Formula & Symmetry & System & Functional & Remark & Result \\
\hline
IrAl & Pm-3m & free-standing 0.45 nm thick (100) film, 3 atomic layers, both faces Al-terminated, 300 K, current along [010] & PBEsol on rescaled r2SCAN geometries & not checked against measurements & ballistic electrical conductance per unit width with a rigid -0.2 eV shift of the Fermi level 4.67 G₀/nm; ballistic electrical conductance per unit width with a rigid -0.1 eV shift of the Fermi level 5.07 G₀/nm; ballistic electrical conductance per unit width with a rigid +0.1 eV shift of the Fermi level 6.46 G₀/nm; ballistic electrical conductance per unit width with a rigid +0.2 eV shift of the Fermi level 6.70 G₀/nm \\
PtSi & Pnma & free-standing 0.18 nm thick (010) film, 1 monolayer, 300 K, transport along [100] & RPBE on rescaled r2SCAN geometries & not checked against measurements; as cut, the layer is separate chains rather than a bonded sheet; partly reconstructed from the ideal cut & ballistic electrical conductance per unit width with a rigid -0.2 eV shift of the Fermi level 1.42 G₀/nm; ballistic electrical conductance per unit width with a rigid -0.1 eV shift of the Fermi level 0.916 G₀/nm; ballistic electrical conductance per unit width with a rigid +0.1 eV shift of the Fermi level 0.457 G₀/nm; ballistic electrical conductance per unit width with a rigid +0.2 eV shift of the Fermi level 0.736 G₀/nm \\
Ir & Fm-3m & free-standing 0.96 nm thick (100) film, 5-atomic-layer film with current flowing along [001] at 300 K & PBEsol on rescaled r2SCAN geometries & not checked against measurements & ballistic electrical conductance per unit width with a rigid -0.2 eV shift of the Fermi level 21.7 G₀/nm; ballistic electrical conductance per unit width with a rigid -0.1 eV shift of the Fermi level 21.8 G₀/nm; ballistic electrical conductance per unit width with a rigid +0.1 eV shift of the Fermi level 21.8 G₀/nm; ballistic electrical conductance per unit width with a rigid +0.2 eV shift of the Fermi level 22.6 G₀/nm \\
RhAl & Pm-3m & free-standing 3.01 nm thick (111) film, thickness 35 atomic layers, two Al-terminated surfaces, T = 300 K, I ∥ [10-1] & r2SCAN meta-GGA & not checked against measurements & G$_{ball}$/W 14.1 G₀/nm; Sharvin conductance per unit cross section G$_{Sh}$/A 0.364 ×10¹⁵ S/m²; ballistic conductance per unit area normalised by its bulk value 0.885; relative conductivity σ/σ$_{bulk}$ (constant-τ approximation, same τ for both) 0.675 \\
Cu & Fm-3m & free-standing 1.24 nm thick (111) film, 6-atomic-layer film with current flowing along [1-21] at 300 K & RPBE on rescaled r2SCAN geometries & not checked against measurements & ballistic electrical conductance per unit width with a rigid -0.2 eV shift of the Fermi level 16.8 G₀/nm; ballistic electrical conductance per unit width with a rigid -0.1 eV shift of the Fermi level 17.2 G₀/nm; ballistic electrical conductance per unit width with a rigid +0.1 eV shift of the Fermi level 17.8 G₀/nm; ballistic electrical conductance per unit width with a rigid +0.2 eV shift of the Fermi level 18.1 G₀/nm \\
Al$_{3}$Sc & Pm-3m & free-standing 3.03 nm thick (110) film, thickness 21 atomic layers, two Al-terminated surfaces, T = 300 K, I ∥ [1-10] & RPBE on rescaled r2SCAN geometries & not checked against measurements & G$_{ball}$/W 17.9 G₀/nm; Sharvin conductance per unit cross section G$_{Sh}$/A 0.451 ×10¹⁵ S/m²; ballistic conductance per unit area normalised by its bulk value 0.804; relative conductivity σ/σ$_{bulk}$ (constant-τ approximation, same τ for both) 0.575 \\
Co & P6$_{3}$/mmc & free-standing 0.99 nm thick (0001) film, 5-atomic-layer film with current flowing along [1-100] at 300 K & r2SCAN on rescaled PBEsol geometries & not checked against measurements; a lower magnetic state may have been missed & G$_{ball}$/W 14.8 G₀/nm; Sharvin conductance per unit cross section G$_{Sh}$/A 1.15 ×10¹⁵ S/m²; ballistic conductance per unit area normalised by its bulk value 1.12; relative conductivity σ/σ$_{bulk}$ (constant-τ approximation, same τ for both) 1.16; majority-spin fraction of the ballistic conductance 46 % \\
CoAl & Pm-3m & free-standing 0.42 nm thick (100) film, thickness 3 atomic layers, two Al-terminated surfaces, T = 300 K, I ∥ [010] & r2SCAN on rescaled PBEsol geometries & not checked against measurements & ballistic electrical conductance per unit width with a rigid -0.2 eV shift of the Fermi level 5.21 G₀/nm; ballistic electrical conductance per unit width with a rigid -0.1 eV shift of the Fermi level 5.30 G₀/nm; ballistic electrical conductance per unit width with a rigid +0.1 eV shift of the Fermi level 5.45 G₀/nm; ballistic electrical conductance per unit width with a rigid +0.2 eV shift of the Fermi level 5.86 G₀/nm \\
NbAs & I4$_{1}$md & free-standing 0.59 nm thick (001) film, thickness: 4 atomic layers, termination: asymmetric (Nb on top), temperature: 300 K, transport axis: in-plane <100> with the higher conductance & PBEsol on rescaled r2SCAN geometries & not checked against measurements & G$_{ball}$/W 4.73 G₀/nm; Sharvin conductance per unit cross section G$_{Sh}$/A 0.627 ×10¹⁵ S/m²; ballistic conductance per unit area normalised by its bulk value 11.5; relative conductivity σ/σ$_{bulk}$ (constant-τ approximation, same τ for both) 7.35; majority-spin fraction of the ballistic conductance 54 % \\
NbP & I4$_{1}$md & free-standing 0.66 nm thick (112) film, asymmetric slab of 6 atomic layers, Nb-terminated top surface, T = 300 K, transport along [11-1] & r2SCAN meta-GGA & not checked against measurements; magnetic here, unlike the bulk, perhaps spuriously; functionals differ widely on its moments & G$_{ball}$/W 1.29 G₀/nm; Sharvin conductance per unit cross section G$_{Sh}$/A 0.152 ×10¹⁵ S/m²; ballistic conductance per unit area normalised by its bulk value 4.30; relative conductivity σ/σ$_{bulk}$ (constant-τ approximation, same τ for both) 2.45; majority-spin fraction of the ballistic conductance 57 % \\
WSi2 & I4/mmm & free-standing 1.36 nm thick (110) film, 6 atomic layers, 300 K, current along [1-10] & PBEsol + non-self-consistent spin-orbit coupling on rescaled r2SCAN geometries & not checked against measurements & ballistic electrical conductance per unit width with a rigid -0.2 eV shift of the Fermi level 6.47 G₀/nm; ballistic electrical conductance per unit width with a rigid -0.1 eV shift of the Fermi level 6.62 G₀/nm; ballistic electrical conductance per unit width with a rigid +0.1 eV shift of the Fermi level 7.25 G₀/nm; ballistic electrical conductance per unit width with a rigid +0.2 eV shift of the Fermi level 7.41 G₀/nm \\
CoSi & P2$_{1}$3 & free-standing 0.66 nm thick (100) film, ordered adsorption of 5.2 N atoms per nm² on the upper surface of a film 12 atomic layers thick, both surfaces ending in Co/Si and cut 0.87 Å above the next Co/Si layer, current flow at 300 K along the in-plane <100> direction that conducts better & RPBE on rescaled r2SCAN geometries & not checked against measurements; functionals differ widely on its moments; very sensitive to the Fermi level & G$_{ball}$/W 2.06 G₀/nm; Sharvin conductance per unit cross section G$_{Sh}$/A 0.239 ×10¹⁵ S/m²; ballistic conductance per unit area normalised by its bulk value 3.17; relative conductivity σ/σ$_{bulk}$ (constant-τ approximation, same τ for both) 2.40; majority-spin fraction of the ballistic conductance 43 %; ballistic conductance relative to the clean film along the same crystal direction 0.831 \\
Pt & Fm-3m & free-standing 0.23 nm thick (111) film, 1 monolayer, 300 K, transport along [10-1] & GGA-PBEsol & not checked against measurements & G$_{ball}$/W 7.78 G₀/nm; Sharvin conductance per unit cross section G$_{Sh}$/A 2.67 ×10¹⁵ S/m²; ballistic conductance per unit area normalised by its bulk value 1.25; relative conductivity σ/σ$_{bulk}$ (constant-τ approximation, same τ for both) 1.75 \\
NiSi$_{2}$ & Fm-3m & free-standing 0.62 nm thick (111) film, 6 atomic layers thick, terminated on each side by Si 0.78 Å above the next Ni plane before relaxation, ordered top-side N adsorption at 8×10¹⁴ atoms/cm², [1-21] transport at 300 K & RPBE on rescaled r2SCAN geometries & not checked against measurements & G$_{ball}$/W 4.34 G₀/nm; Sharvin conductance per unit cross section G$_{Sh}$/A 0.532 ×10¹⁵ S/m²; ballistic conductance per unit area normalised by its bulk value 0.857; relative conductivity σ/σ$_{bulk}$ (constant-τ approximation, same τ for both) 0.637 \\
NiAl & Pm-3m & free-standing 1.21 nm thick (110) film, thickness: 6 atomic layers, top-side adsorbate: ordered O at 8.6 atoms/nm², temperature: 300 K, transport direction: [001] & RPBE on rescaled r2SCAN geometries & not checked against measurements & ballistic electrical conductance per unit width with a rigid -0.2 eV shift of the Fermi level 12.4 G₀/nm; ballistic electrical conductance per unit width with a rigid -0.1 eV shift of the Fermi level 12.1 G₀/nm; ballistic electrical conductance per unit width with a rigid +0.1 eV shift of the Fermi level 12.0 G₀/nm; ballistic electrical conductance per unit width with a rigid +0.2 eV shift of the Fermi level 12.5 G₀/nm \\
TiN & Fm-3m & free-standing 1.2 nm thick (110) film, 8-atomic-layer film with current flowing along [001] at 300 K & PBEsol on rescaled r2SCAN geometries & not checked against measurements & ballistic electrical conductance per unit width with a rigid -0.2 eV shift of the Fermi level 13.9 G₀/nm; ballistic electrical conductance per unit width with a rigid -0.1 eV shift of the Fermi level 15.2 G₀/nm; ballistic electrical conductance per unit width with a rigid +0.1 eV shift of the Fermi level 16.2 G₀/nm; ballistic electrical conductance per unit width with a rigid +0.2 eV shift of the Fermi level 16.8 G₀/nm \\
MoP & P-6m2 & free-standing 0.65 nm thick (11-20) film, 4-atomic-layer film with current flowing along [0001] at 300 K & PBEsol + non-self-consistent spin-orbit coupling on rescaled r2SCAN geometries & not checked against measurements & ballistic electrical conductance per unit width with a rigid -0.2 eV shift of the Fermi level 6.90 G₀/nm; ballistic electrical conductance per unit width with a rigid -0.1 eV shift of the Fermi level 5.96 G₀/nm; ballistic electrical conductance per unit width with a rigid +0.1 eV shift of the Fermi level 5.37 G₀/nm; ballistic electrical conductance per unit width with a rigid +0.2 eV shift of the Fermi level 5.39 G₀/nm \\
Mo$_{2}$N & I4$_{1}$/amd & free-standing 0.75 nm thick (101) film, 12 atomic layers, Mo termination top and bottom, bulk-truncated d$_{12}$ = 0.94 Å to the mixed Mo/N layer, 300 K, I ∥ [1-1-1] & PBEsol + non-self-consistent spin-orbit coupling on rescaled r2SCAN geometries & not checked against measurements & G$_{ball}$/W 5.31 G₀/nm; Sharvin conductance per unit cross section G$_{Sh}$/A 0.552 ×10¹⁵ S/m²; ballistic conductance per unit area normalised by its bulk value 0.608; relative conductivity σ/σ$_{bulk}$ (constant-τ approximation, same τ for both) 0.360 \\
MoSi2 & I4/mmm & free-standing 0.78 nm thick (001) film, 6 atomic layers, both faces Si-terminated and cut 1.29 Å above the next Mo layer, with 9.7 N atoms/nm² adsorbed in an ordered layer on the top face, 300 K, current along [010] & PBEsol on rescaled r2SCAN geometries & not checked against measurements & ballistic electrical conductance per unit width with a rigid -0.2 eV shift of the Fermi level 2.72 G₀/nm; ballistic electrical conductance per unit width with a rigid -0.1 eV shift of the Fermi level 4.11 G₀/nm; ballistic electrical conductance per unit width with a rigid +0.1 eV shift of the Fermi level 6.38 G₀/nm; ballistic electrical conductance per unit width with a rigid +0.2 eV shift of the Fermi level 6.19 G₀/nm \\
WC & P-6m2 & free-standing 1.26 nm thick (10-10) film, 10 atomic layers, unlike faces with the top one C-terminated, 300 K, current along [0001] & RPBE on rescaled r2SCAN geometries & not checked against measurements; functionals differ widely on its moments & G$_{ball}$/W 10.2 G₀/nm; Sharvin conductance per unit cross section G$_{Sh}$/A 0.624 ×10¹⁵ S/m²; ballistic conductance per unit area normalised by its bulk value 2.73; relative conductivity σ/σ$_{bulk}$ (constant-τ approximation, same τ for both) 2.13; ballistic conductance fraction max(G↑, G↓)/(G↑ + G↓) 51 % \\
W & Im-3m & free-standing 0.67 nm thick (110) film, 3 atomic layers, with 7 H atoms/nm² adsorbed in an ordered layer on the top face, 300 K, current along [001] & r2SCAN meta-GGA & not checked against measurements & ballistic electrical conductance per unit width with a rigid -0.2 eV shift of the Fermi level 10.1 G₀/nm; ballistic electrical conductance per unit width with a rigid -0.1 eV shift of the Fermi level 9.05 G₀/nm; ballistic electrical conductance per unit width with a rigid +0.1 eV shift of the Fermi level 9.31 G₀/nm; ballistic electrical conductance per unit width with a rigid +0.2 eV shift of the Fermi level 10.6 G₀/nm \\
Al & Fm-3m & free-standing 1.84 nm thick (111) film, 8 atomic layers, 300 K, current along [1-21] & r2SCAN meta-GGA & not checked against measurements & ballistic electrical conductance per unit width with a rigid -0.2 eV shift of the Fermi level 28.5 G₀/nm; ballistic electrical conductance per unit width with a rigid -0.1 eV shift of the Fermi level 27.9 G₀/nm; ballistic electrical conductance per unit width with a rigid +0.1 eV shift of the Fermi level 26.9 G₀/nm; ballistic electrical conductance per unit width with a rigid +0.2 eV shift of the Fermi level 27.7 G₀/nm \\
Au & Fm-3m & free-standing 0.62 nm thick (100) film, 3-atomic-layer film with current flowing along [001] at 300 K & r2SCAN meta-GGA & not checked against measurements & G$_{ball}$/W 7.77 G₀/nm; Sharvin conductance per unit cross section G$_{Sh}$/A 0.972 ×10¹⁵ S/m²; ballistic conductance per unit area normalised by its bulk value 1.12; relative conductivity σ/σ$_{bulk}$ (constant-τ approximation, same τ for both) 1.10 \\
TiSi$_{2}$ & Fddd & free-standing 0.64 nm thick (001) film, a < b < c setting, 3 atomic layers thick, ordered O adlayer on the top surface at 5.1 atoms/nm², T = 300 K, transport along [1-10] & RPBE on rescaled r2SCAN geometries & not checked against measurements & G$_{ball}$/W 2.69 G₀/nm; Sharvin conductance per unit cross section G$_{Sh}$/A 0.323 ×10¹⁵ S/m²; ballistic conductance per unit area normalised by its bulk value 0.526; relative conductivity σ/σ$_{bulk}$ (constant-τ approximation, same τ for both) 0.202; ballistic conductance relative to the clean film along the same crystal direction 0.611 \\